[HSE06] BaCaSe2 (R-3m): cell volume per atom = 31.1 Å³/atom
[OFR2] tetragonal Zn₂PdCoN (P4/mmm, tetragonal): cell volume per atom = 12.0 Å³/atom
[PBEsol] CsRb3K2As2 (P3m1), +2% uniaxial strain along [0001]: cell volume per atom = 40.9 Å³/atom
[PET-OMat-S (machine-learned potential)] rhombohedral CaB₂GeO₆ (R3̄, rhombohedral): cell volume per atom = 10.4 Å³/atom
[HSE06] monoclinic RhPdBi₄ (P2/m, monoclinic): cell volume per atom = 24.3 Å³/atom
[PBEsol] tetragonal TiZnAgCuS₄ (I4̄, tetragonal): cell volume per atom = 19.6 Å³/atom
[OFR2] triclinic HfAg₂Cs₂Se₃S (P1, triclinic): cell volume per atom = 30.1 Å³/atom
[PBEsol] orthorhombic Ga₃Mg₅Sr₂ (Amm2, orthorhombic): cell volume per atom = 24.9 Å³/atom
[LDA] tetragonal TaHf₃CN₃ (P4/mmm, tetragonal): cell volume per atom = 11.1 Å³/atom
[r2SCAN] orthorhombic ZnBe₃RbPAs₂ (Pmm2, orthorhombic): cell volume per atom = 18.5 Å³/atom
[PET-OMat-S (machine-learned potential)] monoclinic Bi₂HgAgAs₂ (Pm, monoclinic): cell volume per atom = 27.0 Å³/atom
[SevenNet-0 (machine-learned potential)] orthorhombic ZnAg₂O₂ (Ibam, orthorhombic): cell volume per atom = 19.0 Å³/atom